Calculated properties

* orthorhombic HfPt$_2$Sn in #63: DFT-r2SCAN mean Bader charge on platinum atoms -1.29 e, mean Bader charge on hafnium atoms 1.94 e, mean Bader charge on tin atoms 0.64 e
* rhombohedral AcO$_6$RhSr$_3$ in #167: DFT-r2SCAN conduction-band effective mass 3.80 m_e
* Cs2AgSnCl6 in I4/mmm: r2SCAN+rVV10 average volume per atom 29.0 A^3/atom
* triclinic Br$_8$Co$_2$Tl$_3$ in #2: r2SCAN+U+rVV10 number of electrons in occupied 6s states per Tl atom 1.9, Tl 6s-band center vs. E$_F$ (occupied states) -3.55 eV, number of electrons in occupied 6p states per Tl atom 0.9, number of electrons in occupied 3d states per Co atom 7.3, Co 3d-band center vs. E$_F$ (occupied states) -3.36 eV, number of electrons in occupied 4p states per Br atom 5.4
* tetragonal SnVW in #139: DFT-r2SCAN average volume per atom 18.0 A^3/atom
* La4AuZn3 in P4/mmm: DFT-r2SCAN (remark: metallic, and in good metals electrons carry most of the heat) bulk/shear modulus ratio 2.10, longitudinal speed of sound 3.45 km/s, transverse sound velocity 1.86 km/s, average sound velocity 2.08 km/s, θ$_D$ 208 K, κ$_L$,min 0.45 W/mK
* triclinic CoRh$_5$Ta$_4$ in #2: DFT-r2SCAN NN Ta–Co separation 2.60 angstrom, NN Ta–Rh separation 2.61 angstrom
* tetragonal BPt$_2$Rh$_4$Sn$_2$ in #139: DFT-r2SCAN C$_{11}$ 317 GPa, C$_{12}$ 153 GPa, C$_{13}$ 173 GPa, C$_{33}$ 320 GPa, C$_{44}$ 63.5 GPa, C$_{66}$ 71.0 GPa